Computed values

triclinic calcium zinc molybdenum oxide (Ca₅Zn₇Mo₆O₃₀) (space group P1) was studied in DFT-r2SCAN, where its density equals 4.62 g/cm³, its energy above competing phases equals 76 meV/atom and its cohesive energy equals 5.21 eV/atom. Within DFT-r2SCAN, B1 YTe (NM calculation) is found to have a density of 6.14 g/cm³, a cohesive energy of 4.71 eV/atom and a states at Fermi level of 0.573 per eV per atom. hexagonal KTiW₃Si₈N₁₆ (space group P6̄m2) was studied in r²SCAN+rVV10, where its density equals 5.21 g/cm³, its energy above competing phases equals 26 meV/atom, its cohesive energy equals 6.25 eV/atom and its states at Fermi level equals 0.14 per eV per atom. Within r²SCAN+rVV10, orthorhombic magnesium tin selenide (Mg₂SnSe₄) (space group Imma) is found to have a density of 4.62 g/cm³ and a cohesive energy of 3.54 eV/atom. La3SbN2 (space group Cmcm) was studied in DFT-r2SCAN, where its density equals 6.16 g/cm³, its energy above competing phases equals 62 meV/atom, its cohesive energy equals 5.49 eV/atom and its states at Fermi level equals 0.01 per eV per atom. Within DFT-r2SCAN, tetragonal nickel osmium silicide (Ni₂₃OsSi₈) (space group P4/mmm) is found to have a density of 8.66 g/cm³, an energy above competing phases of 35 meV/atom, a cohesive energy of 5.16 eV/atom and a states at Fermi level of 0.55 per eV per atom. orthorhombic intermetallic Fe₄Ir₃Al (space group Pmmm) was studied in DFT-r2SCAN, where its density equals 13.08 g/cm³, its energy above competing phases equals 14 meV/atom, its cohesive energy equals 5.84 eV/atom and its states at Fermi level equals 0.22 per eV per atom. Within DFT-r2SCAN, monoclinic calcium ruthenium chloride (Ca₂RuCl₆) (space group C2/m) is found to have a density of 2.82 g/cm³, an energy above competing phases of 86 meV/atom and a cohesive energy of 4.00 eV/atom.